formula	space group	functional	remark	formation energy [eV per atom]
Pd$_{4}$YB	#191	optB88-vdW	doubtful: it includes the strain energy of another functional's geometry	-0.6
ordered Ge$_{0.5}$Sn$_{0.5}$O$_{2}$	#65	DFT (LDA)	-	-1.9